Calculated properties

compound & space group & system & functional & remark & result \\
\hline
beryllium mercury zinc sulfide Be$_{3}$HgZn$_{3}$S$_{7}$ & R3m, No. 160 & - & PET-OMat-S (machine-learned potential) & - & incompressibility 72 GPa \\
niobium digermanide & I4/mmm, No. 139 & biaxial ε$_{∥}$ = +1.5%, (001) plane & vdW-DF2 & - & electronic DOS in a window of about ±0.2 eV centered on the Fermi energy 0.424 states/eV per atom; mean magnitude of the group velocity on the Fermi surface 5.595 10⁵ m/s; elastic strain energy 5.555 meV atom⁻¹; average in-plane stress (tensile positive) 3.177 GPa \\
cerium bromide & P6$_{3}$/m, No. 176 & - & DFT-LDA & - & net magnetic moment μ 0.25 μB per atom \\
ordered Sn$_{0.75}$Ge$_{0.25}$ & I$\bar{4}$2d, No. 122 & at the lattice parameters of Sn$_{3}$Pb & HSE12+SOC & - & computed bandgap energy 0.00 eV \\
cesium potassium indium bromide CsK$_{2}$InBr$_{4}$ & I4/mmm, No. 139 & 2 GPa & PET-MAD-S 1.6+D3(BJ) (machine-learned potential) & - & cell volume per atom 35.3 Å³ per atom \\
SnHf$_{2}$S$_{4}$Se$_{2}$ & P3m1, No. 156 & biaxial ε$_{∥}$ = +1.5%, (0001) plane & DFT-LDA & - & elastic strain energy 4.712 meV atom⁻¹; average in-plane stress (tensile positive) 2.304 GPa; median photon energy hν for optical transitions 3.941 eV \\
Pb$_{3}$Mg$_{2}$S$_{4}$Se & Imm2, No. 44 & - & PET-OMAD-S (machine-learned potential) & - & lowest optical phonon frequency at Γ (imaginary shown as negative) -38.93 cm^-1 \\
Ga$_{4}$InP$_{2}$N$_{2}$Sb & Cm, No. 8 & - & rSCAN & - & electronic DOS in a window of about ±0.2 eV centered on the Fermi energy 0.107 states/eV per atom \\
potassium sodium phosphide K$_{2}$NaP & P6$_{3}$/mmc, No. 194 & - & HSE06 hybrid DFT & - & computed bandgap energy 0.98 eV \\
lead tin mercury sulfide Pb$_{2}$SnHgS$_{4}$ & P2/m, No. 10 & - & HSE06 hybrid DFT & doubtful: it includes the strain energy of another functional's geometry & E$_{f}$ -0.34 eV per atom \\
Mg$_{4}$Te$_{2}$I$_{3}$Br & Cm, No. 8 & - & rVV10 & doubtful & effective mass of electrons 0.33 mₑ \\
PbSnCdBeP$_{4}$ & I$\bar{4}$, No. 82 & - & r2SCAN meta-GGA & doubtful: the gap is so narrow that the bands may be inverted & effective mass of electrons 0.19 mₑ \\